wz-Al0.75Sc0.25N with a cation-site Ga concentration of 16.7%, (0001) film at +2% biaxial strain, one quasi-random Al28Sc12Ga8N48 cell, single domain by r2SCAN meta-GGA (remark: not checked against measurements) → elastic constant C11 301 GPa, elastic constant C12 125 GPa, elastic constant C13 119 GPa, elastic constant C33 217 GPa, elastic constant C44 110 GPa
fluorinated α-Al2O3(0001) with 10.2 F/nm², reaction Al(hfac)3* → Al vacancy + Al(hfac)3(g) at a top Al atom (originally bonded to 3 F and 3 O), in a rebuilt form of the surface, 1.37 nm² cell by HSE06-D3(BJ)//r2SCAN+rVV10 (remark: not checked against measurements; a state may be metastable; crowded by its periodic images; the starting site has a lower form; the surface has many rebuilt forms, and lower ones may exist) → desorption energy of the etch product 3.26 eV
AlN, Ni atom occupying an Al lattice site, neutral, 3 unpaired electrons, 1e20 defects/cm³, averaged over directions by HSE06 (partly with r2SCAN force constants) + T-matrix and Boltzmann transport (remark: the same calculation in r2SCAN missed its lab check; leaves out scattering by the defect's spin or reorientation) → reduction of the lattice thermal conductivity at 300 K 45 %, added thermal resistivity at 300 K 2.4 m K/kW
bare, unpassivated amorphous InGaZnO4, Cl atom (bonded to Ti, and to Zn of the surface) of intact adsorbed TiCl4, coverage 0.86 per nm² by PBEsol ΔSCF on r2SCAN+rVV10 geometries (remark: its lab check passed, but had no case like this; one small patch, and a learned potential made the glass) → core-level Cl 2p3/2 binding energy (from the vacuum level of the adsorbate-free surface, calibrated to one measured line) 204.65 eV
chd adsorbed on Si-terminated C49-TiSi2(021) (axes a < c < b), chd: 1,3-cyclohexadiene by rev-vdW-DF2 (remark: this method missed its lab check on binding energies) → harmonic free energy of adsorption at 10 Pa (200 °C) -0.01 eV, harmonic free energy of adsorption at 10 Pa (300 °C) 0.28 eV, harmonic free energy of adsorption at 10 Pa (400 °C) 0.55 eV
pristine RuAl (110) facet, Si atom (in SiH; bonded to H, and to 2 Ru of the surface) of reacted SiH3Cl (split into SiH (on Ru), 2 × H (on Ru) and Cl (on Al and Ru)), coverage 1.00 per nm² by r2SCAN+rVV10 (remark: other products may be lower) → bond length Si-H 1.49 Å, bond length Si-Ru (to the surface) 2.27 Å, height above the adsorbate-free surface's top heavy atom 1.8 Å
adsorbate-free TiN(100), ordered monolayer of the phosphonic acid C12H27O3P (R-PO(OH)2 → RPO3H* + ½ H2, R = dodecyl), 3.74 molecules per nm², 1 per cell by optB88-vdW on rev-vdW-DF2 geometries (remark: not checked against measurements; noisy by about 0.05 eV) → work function of the uncoated surface 3.20 eV
aqueous reaction SiF3-NHSi(OH)3 + OH⁻ (Si–N scission, SiN_x cluster model), 3 further explicit waters, etchant at 1 mol/L, associative path by LC-ωPBE-D3(BJ)/SMD//B3LYP-D4 (remark: this method missed its lab check; ωB97M-V's Si-N barriers are far below those from measured etch rates) → Gibbs energy barrier at 25 °C (largest rise from the reactants or any minimum reached first) 61.3 kJ/mol, log10 of the Eyring rate per bond in s⁻¹ (25 °C, 1 mol/L of etchant) 2.1
BN (space group F-43m), Tl solute atom at an B lattice site, coherent TB on (111),, a rotation twin, charge 0 by r2SCAN meta-GGA → Bader charge of Tl (on the site nearest the fault plane) 1.35 e, distance from Tl to its nearest atom (on the site nearest the fault plane) 1.95 Å, Bader charge of Tl (far from the fault) 1.35 e, distance from Tl to its nearest atom (far from the fault) 1.956 Å, relaxation volume (far from the fault) 18.1 Å³
loss of one H atom from adsorbed CH3C(CH3)CH3 to the Ru(10-15) surface, leaving CH3C(CH2)CH3* and H* by RPBE//rev-vdW-DF2 (remark: not checked against measurements) → reaction energy (each species adsorbed separately) -0.71 eV
tetragonal (P42/nmc) HfO2 with In on 18.8% of the cation sites and compensating vacancies on 4.69% of the O sites, stress-free, one quasi-random Hf26In6O61 cell by DFT-LDA (remark: the same calculation in r2SCAN+rVV10 missed its lab check; the tetragonal cell is distorted, and is tetragonal only on average) → mean static permittivity (at fixed strain) 23.5, lowest principal static permittivity (at fixed strain) 22.0, middle principal static permittivity (at fixed strain) 23.3, highest principal static permittivity (at fixed strain) 25.2
GaAs (space group F-43m), (110) antiphase domain boundary with a lateral shift, after sliding sideways from the ideal structure, repeated every 30 Å by r2SCAN meta-GGA (remark: not checked against measurements) → computed band gap without the fault 0.958 eV
amorphous SiO2 with 4.1 OH per nm², N atom (in C12H31MoN4; bonded to C and Mo; accepting an H bond from O; one of 2 alike) of reacted Mo(NtBu)2(NMe2)2 (turned into C12H31MoN4 (with H from the slab, on O)), coverage 0.34 per nm² by HSE06 ΔSCF on r2SCAN+rVV10 geometries (remark: its lab check passed, but had no case like this; one small patch, and a learned potential made the glass; the surface is metastable, as it has a lower form; other products may be lower) → core-level N 1s binding energy (from the vacuum level of the adsorbate-free surface, calibrated to one measured line) 402.38 eV
process PbCl4(g) + e⁻ → PbCl3(g) + Cl⁺(g) + 2e⁻ by PBE0-D3(BJ)//ωB97X-D3(BJ) (remark: not checked against measurements) → thermochemical threshold energy at 0 K 15.45 eV
amorphous In2O3, O atom (neighbours In at 2.10 Å (which has 5 O), In at 2.10 Å (5 O), In at 2.10 Å (5 O); 3.16 Å from the defect) at an O vacancy (charge +2; the missing O was bonded to 3 In; nearest metals In at 2.1 Å, In at 2.1 Å, In at 2.3 Å, In at 3.5 Å and In at 3.6 Å) by r2SCAN meta-GGA (remark: such values missed their lab check; a learned potential made the glass; includes a lasting rearrangement of the glass) → quadrupole coupling C_Q of ¹⁷O 6.19 MHz, field-gradient asymmetry η 0.28
Zr(cyclo[CCHCHCHCH]) adsorbed on Si-terminated ZrSi2(021) (axes c < a < b) by optB88-vdW//rev-vdW-DF2 (remark: the same calculation in rev-vdW-DF2 missed its lab check) → formation energy (against Zr(s), CH4(g) and H2(g)) 3.69 eV